the surface reaction cyclo[C(CH₂)CHCHCHCH]* -> cyclo[C(CH₂)CCHCHCH]* + H* on Si-terminated ZrSi₂(021) (cell setting with c < a < b) was studied in RPBE//rev-vdW-DF2, where its transition-state energy relative to the adsorbed reactant equals 0.80 eV and its energy of the activated complex relative to the reactant in the gas phase equals -0.26 eV.

Within r2SCAN+rVV10, the removal of one surface atom as WO2Cl2(g) on initially clean monoclinic WO₃(001) with 3.7 O per nm² each replaced by 2 Cl (1.08 nm² slab cell) (remark: not checked against measurements; an upper bound) is found to have an E_removal (easiest site found, any ligands from the surface) of 3.94 eV.

Hf(cyclo[CCHCHCHCH])(N(CH3)2)3 adsorbed on Si-terminated HfSi(210) (axes b < c < a) was studied in rev-vdW-DF2 (remark: an adsorbate's ring lies on the surface, and has nearly left its metal), where its d_min(Hf–Si), adsorbate Hf to surface Si equals 2.81 Å, its shortest Hf(adsorbate)–Hf(surface) bond length equals 3.36 Å, its d_min(N–Hf), adsorbate N to surface Hf equals 2.31 Å, its d_min(C–Si), adsorbate C to surface Si equals 2.06 Å, its d_min(C–Hf), adsorbate C to surface Hf equals 2.43 Å and its d_min(H–Hf), adsorbate H to surface Hf equals 2.24 Å.

Within ωB97M-V with measured sublimation enthalpies, the deposition of solid Rh from RhH(PF₃)₄ vapor and 1/2 equiv of O₃ gas with release of 4 PF₃, 1/2 O₂ and 1/2 H₂O as gases (remark: this method missed its lab check) is found to have an enthalpy of reaction at 298 K of -0.71 eV.

Within PBE0-D3(BJ) on r2SCAN+rVV10 geometries, the reaction Si-O + NH3 → Si-NH2 + H-O of one molecule with one Si-O bond in amorphous SiO_x network with stoichiometry x = 1.5 (represented by Si₄₄O₆₆) (attack on Si bonded to 4 O, cleaving one typical 1.61 Å bond to O that bridges 2 Si at 165°) (remark: the glass is a bond-switching model) is found to have a calculated supercell bandgap at the Γ point prior to insertion of the molecule of 4.58 eV, a calculated cell bandgap at the Γ point with the molecule adjacent, prior to reaction of 4.31 eV, a calculated electronic gap of the cell at k = 0 in the transition state (TS) of 4.55 eV and a calculated Γ-point band gap of the product supercell of 4.40 eV.

Within rev-vdW-DF2, the dissociation of adsorbed Si₂H₆ into adsorbed SiH₃SiH₂ and H on the O-covered, Si-terminated Mo₃Si(110) surface (17.0 O nm⁻²) (slab cell with a surface area of 1.35 nm²) (remark: this method missed its lab check on clean surfaces' barriers; the surface itself rearranges; the layer rearranges into a lower form than its reference; it may split as it lands; the layer has a lower arrangement that the search missed; the barrier may be too high, as the path starts above the reactants' lowest state; counts from the reactant's rearranged layer; the top may be too high, as its layer is in a higher form than the reactant's; the search may have missed a lower arrangement of the layer; may include a further rebuilding of the surface) is found to have a transition-state energy relative to the adsorbed reactant of 4.24 eV.

Interstitial Pt in rhombohedral TiBaO₃ (dopant-favourable growth limit, μ_Pt − μ_Pt(elemental) = 0 eV) was studied in r2SCAN with HSE06 band edges (remark: not converged with the cell's size; a lower state may be missing; an unsure finite-size correction; not checked against measurements), where its defect formation energy of the +5 charge state for E_F at the valence band edge equals -1.93 eV.

BN in P6₃mc (hexagonal wurtzite, shear plane (0001), shear direction [1-100], cell otherwise free to deform) was studied in r2SCAN, where its relative volume change at 21% shear strain equals 0.9 % and its relative volume change at 24.5% shear strain equals 1.2 %.